Formula & Symmetry & Method & G$_{H}$ [GPa] & Polycrystalline Young's modulus (Hill) [GPa] & Poisson's ratio (Hill) & Polycrystalline longitudinal sound velocity [km/s] & Isotropic aggregate V$_{S}$ [km/s] & Debye temperature Θ$_{D}$ from the average sound velocity [K] \\
\hline
Ag$_{5}$SbSe$_{4}$ & C2/m, #12 & PET-MAD-S 1.6 (machine-learned potential) & 12.55 & 35.07 & 0.397 & 3.182 & 1.316 & 157.3 \\